Calculated properties

chromium silicide (CrSi2) [Fddd] / rev-vdW-DF2 / lowest optical phonon frequency at Γ (imaginary shown as negative) 179.8 cm-1
KN3 [R-3m] / AFQMC / E_coh 3.896 eV atom⁻¹
HfAg2 intermetallic [P4/nmm], pressure: 7.5 GPa / BLYP / average DOS within approximately ±0.2 eV of the Fermi level 0.374 states/eV per atom
NbMo5PtAg intermetallic [Pmm2] / AM05 / average DOS within approximately ±0.2 eV of the Fermi level 1.089 states/eV per atom